Within r2SCAN with HSE06 band edges, C_P in ZnInPS [R3m] (in the growth limit that most favours this defect) is found to have a defect formation energy at mid-gap of 1.99 eV.